DFT results

formula & system & theory & remark & thermochemical threshold energy at 0 K [eV] \\
\hline
the gas-phase dissociative ionization e⁻ + SnH2(NMe2)2 → SnH(NMe2)2⁺ + H + 2 e⁻ & - & r²SCAN-D4//ωB97X-D3(BJ) & not checked against measurements & 9.17 \\
WBr + O⁺ + 2e⁻ channel in the electron ionization of gas-phase WOBr & - & r²SCAN-D4//ωB97X-D3(BJ) & not checked against measurements & 21.33 \\
electron-impact cracking of RhCl₂(OH) gas to RhCl(OH)⁺ + Cl + 2e⁻ & - & ωB97M-V//ωB97X-D3(BJ) & not checked against measurements; a ground state's spin is unsure & 12.04 \\
electron attachment to an isolated CrO$_{2}$(OH) molecule with dissociation into neutral CrO$_{2}$ and the OH⁻ anion & - & CCSD(T)//ωB97X-D3(BJ) & not checked against measurements; some of this molecule's thresholds have a large triples correction; spin-contaminated & 2.44 \\
gas-phase ion-pair formation e⁻ + Pt(CO)2(SMe2) → Pt(CO)2⁻ + Me2S⁺ + e⁻ & - & r²SCAN-D4//ωB97X-D3(BJ) & not checked against measurements & 8.10 \\
electron-impact cracking of GaH(OH$_{2}$) gas to GaH⁺ + H$_{2}$O + 2e⁻ & - & ωB97M-V//ωB97X-D3(BJ) & not checked against measurements & 8.71 \\
the gas-phase dissociative ionization e⁻ + GaClI2 → GaI2⁺ + Cl + 2 e⁻ & - & CCSD(T)//ωB97X-D3(BJ) & not checked against measurements & 11.33 \\
the gas-phase ion-pair formation e⁻ + AlH2(NMe3) → AlH2⁻ + NMe3⁺ + e⁻ & - & CCSD(T)//ωB97X-D3(BJ) & not checked against measurements & 7.95 \\
gas-phase dissociative electron attachment e⁻ + HfCp2 → HfCp⁻ + Cp & - & PBE0-D3(BJ)//ωB97X-D3(BJ) & not checked against measurements; a ground state's spin is unsure & 4.15 \\
gas-phase dissociative electron capture by [GaF$_{3}$(thf)] producing [GaF$_{3}$]⁻ and neutral tetrahydrofuran & thf: tetrahydrofuran & r²SCAN-D4//ωB97X-D3(BJ) & not checked against measurements & -0.49 \\
the gas-phase dissociative ionization e⁻ + PtHMe3 → PtMe3⁺ + H + 2 e⁻ & - & r²SCAN-D4//ωB97X-D3(BJ) & not checked against measurements & 8.80 \\
gas-phase dissociative ionization e⁻ + Se(OEt) → Se + OEt⁺ (rearranged) + 2 e⁻ & - & CCSD(T)//ωB97X-D3(BJ) & not checked against measurements & 8.70 \\
gas-phase dissociative ionization e⁻ + VO(OiPr)2 → VO(OiPr)⁺ + OiPr + 2 e⁻ & - & PBE0-D3(BJ)//ωB97X-D3(BJ) & not checked against measurements & 11.77 \\
gas-phase electron-impact dissociative ionization e + CH$_{2}$FCH$_{2}$F → CH$_{2}$FCHF⁺ + H + 2e & parent molecule: 1,2-difluoroethane & B2GP-PLYP-D3(BJ)//ωB97X-D3(BJ) & this method's mean absolute error is over its lab check's limit & 12.63 \\
gas-phase dissociative electron attachment e⁻ + SnCl3(StBu) → SnCl2(StBu) + Cl⁻ & - & PBE0-D3(BJ)//ωB97X-D3(BJ) & not checked against measurements & 0.01 \\
electron-induced heterolytic cleavage CH$_{2}$FCH$_{2}$F → CH$_{2}$FCH$_{2}$⁺ + F⁻ with isomerization of the cation in the gas phase & parent molecule: 1,2-difluoroethane & r²SCAN-D4//ωB97X-D3(BJ) & not checked against measurements & 9.08 \\
YHCl + Cl⁺ + 2e⁻ channel in the electron ionization of gas-phase YHCl$_{2}$ & - & ωB97M-V//ωB97X-D3(BJ) & not checked against measurements & 18.40 \\
fragmentation of gaseous Ir(NH$_{2}$) into Ir⁻ and NH$_{2}$ upon electron attachment & - & CCSD(T)//ωB97X-D3(BJ) & not checked against measurements & 1.45 \\
gas-phase dissociative electron attachment e⁻ + SiCp → Si + Cp⁻ & - & PBE0-D3(BJ)//ωB97X-D3(BJ) & not checked against measurements & 1.42 \\
gas-phase ion-pair dissociation e⁻ + HfHCl$_{3}$ → HfHCl$_{2}$⁺ + Cl⁻ + e⁻ & - & r²SCAN-D4//ωB97X-D3(BJ) & not checked against measurements & 9.44 \\
dissociative electron attachment to gas-phase GeH$_{2}$(C$_{2}$H$_{4}$) yielding GeH(C$_{2}$H$_{4}$)⁻ + H & - & r²SCAN-D4//ωB97X-D3(BJ) & not checked against measurements & 1.34 \\
dissociative electron capture by gaseous SbH$_{2}$F to give SbHF + H⁻ & - & B2GP-PLYP-D3(BJ)//ωB97X-D3(BJ) & not checked against measurements & 2.14 \\
the gas-phase dissociative electron attachment e⁻ + S2Cl2 → SCl⁻ + SCl & parent molecule: disulfur dichloride & B2GP-PLYP-D3(BJ)//ωB97X-D3(BJ) & not checked against measurements & 0.17 \\
the gas-phase dissociative electron attachment e⁻ + InCl(NMe2)2 → InCl(NMe2) + NMe2⁻ & - & B2GP-PLYP-D3(BJ)//ωB97X-D3(BJ) & not checked against measurements & 1.74 \\
the gas-phase dissociative ionization e⁻ + AlCl2(NEtMe) → AlCl(NEtMe) + Cl⁺ + 2 e⁻ & - & ωB97M-V//ωB97X-D3(BJ) & not checked against measurements & 18.19 \\
gas-phase DEA channel CF$_{2}$ICF$_{2}$I + e⁻ → CF$_{2}$ICF$_{2}$⁻ (as loosely bound fragments) + I & parent molecule: tetrafluoro-1,2-diiodoethane & ωB97M-V//ωB97X-D3(BJ) & not checked against measurements & -1.04 \\
gas-phase dissociative ionization e⁻ + WCp(CO)2 → WCp(CO) + CO⁺ + 2 e⁻ & - & B2GP-PLYP-D3(BJ)//ωB97X-D3(BJ) & not checked against measurements; a ground state's spin is unsure & 16.75 \\
the gas-phase ion-pair formation e⁻ + YCl3(SMe2) → YCl3⁻ + Me2S⁺ + e⁻ & - & r²SCAN-D4//ωB97X-D3(BJ) & not checked against measurements & 8.07 \\
gas-phase ion-pair formation e⁻ + AlH(tBu) → AlH⁻ + tBu⁺ + e⁻ & - & CCSD(T)//ωB97X-D3(BJ) & not checked against measurements & 8.01 \\
the gas-phase ion-pair formation e⁻ + GeMe2(CF3) → GeMe(CF3)⁻ + CH3⁺ + e⁻ & - & PBE0-D3(BJ)//ωB97X-D3(BJ) & not checked against measurements & 10.69 \\
gas-phase dissociative electron attachment e⁻ + 4-ClC6H4NH2 → C6H5ClN (SMILES [NH]c1ccc(Cl)cc1) + H⁻ & parent molecule: 4-chloroaniline & ωB97M-V//ωB97X-D3(BJ) & not checked against measurements & 3.11 \\
the gas-phase ion-pair formation e⁻ + CFCl2Br → CFCl2⁺ + Br⁻ + e⁻ & - & r²SCAN-D4//ωB97X-D3(BJ) & not checked against measurements & 7.29 \\